Calculated properties

DFT-r2SCAN predicts that ScRuPdIn in F-43m has a V/N of 17 Å³/atom.
DFT-r2SCAN gives AuPdF₆ in No. 14 a V/N of 14 Å³/atom.
r2SCAN+rVV10 gives Ni₃Rb₂Se₄ in No. 69 a V/N of 24 Å³/atom.
DFT-r2SCAN predicts that La2IrGa8 in P4/mmm has a V/N of 20 Å³/atom.
DFT-r2SCAN gives Pd₂Ca₂Si in No. 71 a V/N of 21 Å³/atom.
r2SCAN+U+rVV10 gives Mn₂RbCsCl₆ in No. 194 a V/N of 27 Å³/atom.
DFT-r2SCAN gives SrCa4Mg in Pmma a V/N of 42 Å³/atom.
DFT-r2SCAN gives RhSrC₂ in No. 76 a V/N of 15 Å³/atom.